Pt diffusion in the Rh bulk by r²SCAN (remark: this method missed its lab check) -> Pt_Rh–V_Rh pair migration barrier 1.91 eV